According to r²SCAN+rVV10//rev-vdW-DF2, the reaction Mo((CH3)3CN)2(CH3NCH2)(N(CH3)2)* → Mo((CH3)3CN)2(N(CH3)2)* + CH3NCH2* on Mo/Si-terminated tetragonal MoSi2(110) (remark: this method puts whole depositions too far uphill) has a reaction energy for separately adsorbed reactants and products of -1.67 eV.
According to optB88-vdW//rev-vdW-DF2, the reaction HI* + Cl* → HCl* + I* on Ru(0001) precovered with 5.9 Cl per nm² (in-plane cell area 1.02 nm²) (remark: not checked against measurements) has a reaction energy for separately adsorbed reactants and products of -0.50 eV.
At the rev-vdW-DF2 level, the reaction Al(C2H5)3Br* + ZrBr3* → Al(C2H5)2Br* + Zr(C2H5)Br3* on Al-terminated D023-ZrAl3(110) (remark: this method puts whole depositions too far uphill) shows a reaction energy for separately adsorbed reactants and products of -1.08 eV.
According to optB88-vdW//rev-vdW-DF2, the reaction CH2CH2I* + O* → CH2ICH* + OH* on the W(110) surface (remark: not checked against measurements) has a reaction energy for separately adsorbed reactants and products of 1.02 eV.
According to RPBE//rev-vdW-DF2, the reaction Al(N(CH3)2)Cl* → Al(N(CH3)2)* + Cl* on Al/Cu-terminated η2-CuAl(001) (axes b < c < a) (remark: this method puts whole depositions too far uphill) has a reaction energy for separately adsorbed reactants and products of 0.27 eV.
According to r²SCAN+rVV10//rev-vdW-DF2, the reaction Hf(NH3)Cp2Cl2* → Hf(NH3)Cp2Cl* + Cl* on Hf/N-terminated HfN(100) (remark: this method puts whole depositions too far uphill) has a reaction energy for separately adsorbed reactants and products of -0.55 eV.
According to PBE0-D3(BJ) on r²SCAN+rVV10 geometries, the reaction Ta-O + HBr → Ta-Br + H-O of one molecule with one Ta-O bond in a-Ta2O5 (one site chosen for a low-lying TS, d(Ta–O) = 1.89 Å, ∠Ta–O–Ta = 160°, 5 O on the attacked Ta, 2 Ta on the leaving O) (remark: the same calculation in r2SCAN+rVV10 missed its lab check on reaction energies; a learned potential made the glass; the search is unsure in glasses with a metal; the molecule splits at another bond first; the attacked bond doesn't fully break) has a Δ_rE relative to the infinitely separated molecule and glass, negative if exoergic of 0.17 eV.
According to r²SCAN+rVV10//rev-vdW-DF2, the dissociation of adsorbed Al(CH3)2Cp into adsorbed Al(CH3)Cp and adsorbed CH3 on Al/Ru-terminated RuAl(110) (remark: this method puts whole depositions too far uphill; an adsorbate's ring lies on the surface, and has nearly left its metal; the slab's lower magnetic state isn't used) has a reaction energy for separately adsorbed reactants and products of -0.02 eV.